Computed values

crystal, space group, theory, bulk modulus [GPa]
cubic K2NaBi, F-43m, MACE-MPA-0 (machine-learned potential), 16
trigonal SrMg2H6, P-31m, HISS, 40
orthorhombic Mg2Cd2SeS3, Imm2, GGA-PBEsol, 78
LuNiCuZn, R3m, PET-OMat-S (machine-learned potential), 82
tetragonal Cs6AgAu3I2, I4mm, MACE-MPA-0+D3(BJ) (machine-learned potential), 13
rhombohedral Hg3ZnSTe3, R3m, LDA, 51
LaY3, P-6m2, GGA-PBEsol, 37
cubic Sr6SiO8, Fm-3m, rigid-ion Morse (force field), 79